Compound  Space group  Case  Method  Remark  Result
beta-gallium(III) oxide  -  tin-for-gallium substitution next to a calcium-for-gallium substitution, charge +1, spin 1/2, on the Ga site with 6 O at a mean 2.00 Å and the Ga site with 6 O at a mean 2.00 Å, about C1 symmetry, nucleus: Ga with 4 O at 1.81 to 1.90 Å, 1.9 Å from the atom with the most spin  HSE06 hybrid DFT  -  quadrupole coupling eQVzz/h of ⁶⁹Ga 36.4 MHz; field-gradient asymmetry η 0.21; net spin on the atom (in its Voronoi cell) -0.005 electrons; net s spin on the atom (in its PAW sphere) -0.004 electrons; net p spin on the atom (in its PAW sphere) -0.009 electrons; net d spin on the atom (in its PAW sphere) 0.005 electrons
intermediate of the gas-phase silylation Hf(N(CH3)2)4 + SiH2Cl2 → Hf(N(CH3)2)3(SiHCl2) + HN(CH3)2  -  2S + 1 = 1, sole reacting bonds: old Hf-N, new H-N  ωB97X-D3(BJ)  -  Hf-N distance (bond that the reaction breaks) 2.45 Å; Hf-N Mayer bond order (bond that the reaction breaks) 0.35; H-Si distance (bond that the reaction breaks) 3.05 Å; H-Si Mayer bond order (bond that the reaction breaks) 0.00; Hf-Si distance (bond that the reaction forms) 3.24 Å; Hf-Si Mayer bond order (bond that the reaction forms) 0.19
a-In2O3  -  hydroxyl's H at interstitial H (charge +1)  HSE06 on r2SCAN geometries  such values missed their lab check, which had only other elements; a learned potential made the glass; some sites aren't minima in HSE06; some sites include a lasting rearrangement of the glass  size of the quadrupole coupling C_Q of ²H (mean over 29 sites) 0.239 MHz; size of the quadrupole coupling C_Q of ²H (lowest of 29 sites) 0.107 MHz; size of the quadrupole coupling C_Q of ²H (highest of 29 sites) 0.299 MHz; scatter (1σ) of the size of the quadrupole coupling C_Q of ²H (over 29 sites) 0.047 MHz; size of the quadrupole coupling C_Q of ²H (mean over the 6 sites where its O is bonded to 2 In) 0.234 MHz; size of the quadrupole coupling C_Q of ²H (mean over the 22 sites where its O is bonded to 3 In) 0.238 MHz
hexagonal gallium nitride  -  hydrogen at an interstitial site next to a tin-for-gallium substitution, charge +1, spin 1/2, about Cs symmetry, nucleus: Ga with 4 N at 1.93 to 1.97 Å, 3.2 Å from the atom with the most spin  HSE06 hybrid DFT  this charge is never the stable one  quadrupole coupling eQVzz/h of ⁶⁹Ga 7.15 MHz; field-gradient asymmetry η 0.88; net spin on the atom (in its Voronoi cell) 0.001 electrons; net s spin on the atom (in its PAW sphere) -0.001 electrons; net p spin on the atom (in its PAW sphere) -0.002 electrons
α-cristobalite SiO2(101) with 4.9 single silanols per nm²  -  band of the bend of OH bonded to B (mixed with the B-O stretch of OH bonded to B; the lower in wavenumber of 2 such; one mode per cell) at the reacting site before the step B-O-H* + HfCl4 → B-O-HfCl3* + HCl (earlier: BCl3 binds at O-H and loses Cl as HCl, then H2O replaces the grafted group's Cl with OH, releasing HCl (twice)), 1.6 nm² cell  DFT (PBEsol)  such values missed their lab check in r2SCAN+rVV10  harmonic wavenumber 1025 cm-1
pristine molybdenum (110) surface  -  one impact of a neutral 50 eV Ar atom, 55° off normal, 0 K slab, initial line of flight 1.28 and 1.59 Å from two outermost-layer Mo atoms  r2SCAN molecular dynamics  one trajectory, not a mean  kinetic energy of the reflected Ar 42.05 eV; share of its energy that the reflected Ar keeps 84.1 %; exit angle of the reflected Ar (from the normal) 68 degrees; scattering angle of the reflected Ar (from its incident direction) 57 degrees
Si(110) with a monolayer of H (one on each outermost Si atom)  -  etch step (*Si)(*SiH)2SiH + H2O(g) + H2O(g) → (*SiH)2SiH(OH) + *SiH + H2O(g) (H2O breaking the Si-Si back bond, with a second H2O as the proton's relay), simulation box with 1.25 nm² in-plane area  RPBE//r2SCAN+rVV10  not checked against measurements  co-adsorption energy of both molecules before reaction (negative if bound) -0.07 eV; reaction energy (from the separated reactants to the separated products) 0.17 eV; reaction energy (from the separated reactants to the separated products, at the best site found) 0.05 eV; reaction energy (from the separated reactants to the adsorbed products, before desorption) 0.03 eV; desorption energy of the gaseous product 0.14 eV
reaction Sc(Me-amd)Cp2* → Sc(Me-amd)(Cp)* + (Cp)* on Al/Sc-terminated Al3Sc(111) precovered with 6.9 CH3 per nm²  -  2.03 nm² cell, Me-amd: N,N'-dimethylacetamidinate  optB88-vdW//rev-vdW-DF2  the same calculation in rev-vdW-DF2 missed its lab check on clean surfaces' barriers; only an estimate, as no saddle converged  activation barrier from the adsorbed reactant 1.88 eV; energy of the transition state relative to the gas-phase reactant 0.94 eV
HfF4(-111) slab  -  reaction Hf* + F* + H2(g) → HfH* + HF(g) at a top Hf atom (originally bonded to 6 F), periodic surface cell, 1.78 nm² in area  RPBE//r2SCAN+rVV10  not checked against measurements  reaction energy of the ligand's uptake 1.68 eV
a-InGaZnO4 obtained at a quenching rate of 3 K ps⁻¹  -  O atom (bonded to 2 In and 2 Ga; 3.35 Å from the defect) at an O vacancy holding one H (charge +1; as H on metal; the missing O was bonded to 1 In, 1 Ga and 1 Zn; nearest metals Ga at 1.9 Å, Zn at 1.9 Å, In at 2.2 Å, Ga at 3.5 Å and Ga at 3.5 Å)  HSE06 on r2SCAN geometries  such values missed their lab check; a learned potential made the glass  quadrupole coupling C_Q of ¹⁷O 2.48 MHz
amorphous gallium-zinc oxide (2:1 Ga:Zn)  -  O atom (bonded to 2 Ga and 1 Zn; 2.91 Å from the defect) at interstitial H (charge +1; as a hydroxyl; nearest metals Ga at 2.2 Å, Ga at 2.4 Å, Ga at 2.6 Å, Ga at 3.1 Å and Zn at 3.3 Å)  r2SCAN meta-GGA  not checked against measurements; a learned potential made the glass; without the cell's charged background, about 0.2 eV higher per unit of positive charge; with the core hole its sign may differ  initial-state O 1s binding-energy shift (relative to its element's mean in the defect-free film) 0.19 eV; initial-state O 1s binding-energy shift (relative to the same atom without the defect) 0.06 eV
cubic yttria  #206  copper-for-yttrium substitution, charge +1, spin 1/2, on the Y site with 6 O at a mean 2.28 Å, about C1 symmetry, nucleus: O with 4 Y at 2.28 to 2.37 Å, 2.7 Å from the atom with the most spin  HSE06 hybrid DFT  -  principal ¹⁷O hyperfine value (smallest in size) -2.49 MHz; principal ¹⁷O hyperfine value (middle in size) -2.72 MHz; principal ¹⁷O hyperfine value (largest in size) -57.7 MHz; core-polarization part of the isotropic ¹⁷O hyperfine coupling 15.7 MHz
F⁻-induced Ta–N scission under aqueous conditions in the TaO(OH)2-NHTaO(OH)2 cluster model of an oxidized tantalum nitride surface  -  3 additional explicit water molecules, 1 M etchant, pathway in which the metal first binds the incoming group  ωB97M-V/C-PCM//B3LYP-D4  this method missed its lab check; includes the metal's uptake of water; the metal may hold too few waters; forms with a further bridge, which can be much lower, were left out  Gibbs energy of the reactant complex relative to the separated reactants (25 °C) -119.1 kJ/mol; Gibbs energy of the first transition state relative to the separated reactants (Ta-F forms, 25 °C) -124.8 kJ/mol; Gibbs energy of the intermediate relative to the separated reactants (with the bond whole and a new group other than water on the metal, 25 °C) -204.5 kJ/mol; Gibbs energy of the second transition state relative to the separated reactants (Ta-N breaks, 25 °C) -161.7 kJ/mol; Gibbs energy of the product complex relative to the separated reactants (25 °C) -232.4 kJ/mol
a bilayer of PtSSe (S-Pt-Se from the bottom) on PtSe2 sliding from AbC AbC to AbC BcA stacking  -  sites lettered from the bottom, anions in capitals, strained to a common lattice  rev-vdW-DF2  not checked against measurements; sensitive to the choice of valence shells  interlayer binding energy (in AbC AbC stacking) 25.30 meV/Å²; sliding barrier (out of AbC AbC stacking) 77.56 meV per unit cell; sliding barrier per area (out of AbC AbC stacking) 6.653 meV/Å²; sliding barrier (out of AbC BcA stacking) 5.94 meV per unit cell; peak interlayer shear stress (out of AbC AbC stacking) 1472 MPa
clean Si0.5Ge0.5(100)-p(2×2) with asymmetric dimers after uptake of 9.8 O/nm²  -  periodic surface cell, 1.23 nm² in area  r2SCAN+rVV10  a rebuilt layer, which a real surface needn't reach; one random arrangement of the alloy  mean Bader charge (added O bonded to 2 Si) -1.69 e; mean O-Si bond length (added O bonded to 2 Si) 1.635 Å
titanium disilicide  #70  interstitial iodine (I_i) diffusion, I2 gas at 1 bar, dilute solution assumed and compound formation excluded, fastest-direction component, along [001] with a the short axis and c the long axis, host Si pushed off its site and replaced by I in the equilibrium geometry  PBEsol + harmonic transition-state theory on rescaled r2SCAN geometries and vibrations  not checked against measurements; the small cell strains the interstitial, raising its energy; the small cell strains the saddle, raising its energy; one saddle of the network is mostly a move of host atoms, with an assumed prefactor; one hop wasn't confirmed by a DFT saddle, so a barrier may be higher  log10 of the permeability in atoms/(m s) (100 °C) -83.1; log10 of the permeability in atoms/(m s) (400 °C) -38.3; log10 of the permeability in atoms/(m s) (800 °C) -17.5